Simulation summary

Compound; Symmetry; System; experimental value; Functional; Remark; Result
AuO; P42/mmc; -; -; PBEsol; -; volume 14.9 Å³/atom
AgCu2Sn4; R-3m; -; -; SevenNet-0 (machine-learned potential); -; bulk modulus 64 GPa
BaPO3; C2/m; -; -; PBEsol; doubtful: it relaxed to a cell whose proportions differ from the given one's by over 8%; volume 12.9 Å³/atom
InS; R-3m; -; InS (β, orthorhombic): smallest direct gap 2.58 eV; r²SCANh; -; computed smallest direct gap 1.820 eV
InGa5Al2P8; R3m; -; -; PBEsol; -; formation energy -0.41 eV/atom
Cu3As; Pm-3m; -; -; SCAN; -; computed smallest direct gap 0.776 eV
Ti2Si3C5; Imm2; -; -; r²SCAN; -; elastic Debye temperature 804.1 K
NbNi2Cu; P4/mmm; -; -; r²SCAN; -; lowest optical phonon at the zone centre (negative if imaginary) -73.66 cm⁻¹
Ta2Ti3Mn; R-3m; -; -; AM05; -; density of states within about 0.2 eV of the Fermi level 0.860 states/eV per atom
ZrCo2As2; I4/mmm; -; -; PBEsol; -; "elastic constant C13 139.9 GPa; elastic constant C33 247.1 GPa; elastic constant C44 34.27 GPa; largest spin moment on one atom 0.564 μB; Poisson's ratio (Hill average) 0.361; longitudinal speed of sound in a polycrystal 5.377 km/s"
MgZrIrIn; F-43m; -; -; PET-OMAD-S (machine-learned potential); -; "shear modulus (Hill average) 41.55 GPa; Young's modulus (Hill average) 113.1 GPa; elastic constant C11 152.4 GPa; elastic constant C12 127.0 GPa; elastic constant C44 86.64 GPa; Poisson's ratio (Hill average) 0.361"
4H-SnS2; P63mc; under uniaxial strain of -2.4% in the [11-20] direction; unstrained SnS2 (CdI2 type (C6), P-3m1): smallest direct gap 2.88 eV (direct transition, optical absorption); HSEsol; -; computed smallest direct gap 2.295 eV
Cu2B2STe2Se; C2; -; -; r²SCAN; -; volume 18.4 Å³/atom
Au2In2BiSb; P-4m2; -; -; r²SCAN; -; formation energy -0.10 eV/atom
ScPtPdIn; F-43m; -3.6% (111) biaxial strain; -; r²SCAN+SOC; -; "density of states within about 0.2 eV of the Fermi level 0.439 states/eV per atom; mean Fermi velocity 6.873 10⁵ m/s; energy relative to the unstrained cell 39.07 meV/atom; mean in-plane stress, positive in tension -10.18 GPa"
TaRuIrCo; Pmmm; -; -; PBEsol; -; "density of states within about 0.2 eV of the Fermi level 0.853 states/eV per atom; mean Fermi velocity 3.966 10⁵ m/s; shear modulus (Hill average) 163.0 GPa; Young's modulus (Hill average) 416.0 GPa; Drude plasma energy (mean over directions) 5.534 eV; resistivity times mean free path, ρλ (mean over directions) 7.408 10⁻¹⁶ Ω m²"